Calculations on AlBr2I (space group P63/mmc) with PBEsol yield a formation energy of -0.56 eV/atom.
With optB88-vdW, we obtain for Ir1 Ru1 Se6 Sr1 (space group P312) a density of states within about 0.2 eV of the Fermi level of 0.589 states/eV per atom.